Simulation summary

compound	symmetry	functional	formation energy [eV per atom]	measured
PdFeP	P4/nmm	r2SCAN	-0.38	-
PdBa6Rb2	P-3m1	optB86b-vdW	-0.10	-
Pd4CuO5	Cccm	r2SCAN+U	-0.70	-
Ga2In2ZnO7	P63mc	r2SCAN	-1.92	-
Ba2GaBi2P2	Cccm	r2SCAN+rVV10	-0.79	-
PbSe	I41/amd	r2SCAN+rVV10	-0.64	PbSe (cubic, Fm-3m): formation enthalpy = -103 kJ/mol
ordered CuTa0.5Nb0.5O3	C2	r2SCAN+U	-2.26	-
cubic Sn2Bi2O7	-	r2SCAN	-1.61	-
In3Se4	R-3m	r2SCAN+rVV10	-0.66	-
KYCu2P2	P-3m1	r2SCAN+rVV10	-0.86	-
Ge3P4	I-42m	r2SCAN	0.03	-
Ti9Ge7	P312	PBEsol	-0.63	-